[ωB97M-V/SMD//B3LYP-D4] first transition state in the aqueous cleavage of the Si-Cl bond of Si(OH)3-Cl by acid hydrolysis with H3O⁺, 3 further explicit waters, etchant at 1 mol/L, associative path; at this point: Si-O forms: Wiberg index of the scissile Si–Cl bond to the leaving group = 0.76, IAO charge on the central Si atom = 1.77 e, IAO partial charge of the leaving chlorine atom = -0.43 e, WBI of the forming Si–O bond = 0.20
[ωB97M-V/SMD//B3LYP-D4] second transition state in the aqueous cleavage of the Si-Cl bond of Si(SiH3)3-Cl (a cluster model of silicon after a halogen's etch) by acid hydrolysis with H3O⁺, 3 further explicit waters, etchant at 1 mol/L, associative path; at this point: Si-Cl breaks and H transfer: Wiberg index of the scissile Si–Cl bond to the leaving group = 0.12, IAO charge on the central Si atom = 0.38 e, IAO partial charge of the leaving chlorine atom = -0.67 e
[ωB97M-V/SMD//B3LYP-D4] intermediate in the aqueous cleavage of the Si-Cl bond of SiCl3-Cl by HF, 3 further explicit waters, etchant at 1 mol/L, associative path; at this point: adduct: Wiberg index of the scissile Si–Cl bond to the leaving group = 0.80, IAO charge on the central Si atom = 1.29 e, IAO partial charge of the leaving chlorine atom = -0.38 e, WBI of the newly formed Si–F bond = 0.46
[ωB97M-V/SMD//B3LYP-D4] first transition state in the aqueous cleavage of the Si-Cl bond of SiCl3-Cl by acid hydrolysis with H3O⁺, 3 further explicit waters, etchant at 1 mol/L, associative path; at this point: Si-O forms: Wiberg index of the scissile Si–Cl bond to the leaving group = 0.86, IAO charge on the central Si atom = 1.19 e, IAO partial charge of the leaving chlorine atom = -0.32 e, WBI of the forming Si–O bond = 0.23